Calculated properties

compound & space group & system & functional & remark & result & expt. \\
\hline
Ga2TeSe & R3m & sheet, 3 layers & PBE+D3(BJ) & doubtful & E_vac − E_CBM 4.8 eV & - \\
Zn6P3ICl2 & - & sheet & PET-OMat-S+D3(BJ) (machine-learned potential) & - & formation enthalpy -0.4 eV/atom & - \\
AlB2-type TaB2 & P6/mmm & neutral oxygen interstitial defect (O_i), B-rich limit, 24-atom supercell & DFT (r2SCAN) & doubtful & ΔE_f 2.4 eV & - \\
FeKSe2 & C2 & neutral selenium vacancy defect (Vac_Se), 32-atom host supercell, chemical potentials taken from the elemental phases & r²SCAN+rVV10 & doubtful: it includes the strain energy of another functional's geometry & ΔE_f 2.1 eV & - \\
Ge2ScSbTe5 & Cm & - & hybrid DFT (HSE06) & - & computed smallest direct gap 0.911 eV & - \\
Ag2S & Cmcm & (1 0 0)-oriented surface, 7.0 Å slab & DFT (PBE) & - & computed smallest direct gap 1.294 eV & bulk Ag2S (monoclinic, P21/c): band gap = 1.0 eV \\
Ni3CoSi4 & Pm & germanium replacing silicon (Ge_Si) (site 3 of 4), 1 out of 16 & DFT (PBE) & doubtful: it includes the strain energy of another functional's geometry & substitutional energy 0.6 eV & - \\
Cu4LiNa3O4 & Imm2 & - & HSE06+D4 & - & computed bandgap 2.6 eV & - \\
Ag6LiKSe4 & Cm & - & PBE+D3 & doubtful: it includes the strain energy of another functional's geometry & formation enthalpy -0.3 eV/atom & - \\
cristobalite-type AlPO4 & I-4 & (100) surface, 10.2 Å film & PBE0@PBE & - & ionization energy 10.2 eV & - \\
Zr3SeS5 & - & sheet & DFT (PBE) & doubtful: it includes the strain energy of another functional's geometry & formation enthalpy -1.5 eV/atom & - \\
t-ZrO2 & - & (1 0 0)-oriented surface, 9.1 Å slab & DFT (PBEsol) & - & computed smallest direct gap 3.026 eV & ZrO2 (tetragonal, P42/nmc): smallest direct gap = 5.87 eV (film, nanostructure, 5 nm layers in Al2O3 nanolaminate, Al2O3 absorption subtracted, optical transmission and reflection) \\
4H-SiC & P63mc & phosphorus replacing silicon (P_Si) (site 2 of 2), biaxial ε_∥ = +1.2% on (0001), doping level 1/16 & DFT (r2SCAN) & doubtful: it includes the strain energy of another functional's geometry & substitutional energy 2.3 eV & - \\
InBiPBr & - & S substituting for Br in a sheet, under +2% of biaxial strain in its plane, 25% S & DFT (PBE) & - & computed widest DOS gap near the Fermi level E_F 0.451 eV; computed energy separation between the highest filled and lowest empty states 0.000 eV & - \\
NiCo2Fe & P4/mmm & copper replacing iron (Cu_Fe), Cu doping level: 12.5% & PW91 & - & electronic density of states near the Fermi level (within about 0.4 eV) 1.016 states/eV per atom; spin polarization ratio near the Fermi energy -45.57 %; total magnetic moment per cell 47.92 μ_B; maximum local spin moment 2.624 μ_B & - \\
half-Heusler TiCoAs & F-43m & neutral Ti vacancy, 24-atom cell & PW91 & - & total magnetic moment per cell 1.999 μ_B; maximum local spin moment 0.516 μ_B & - \\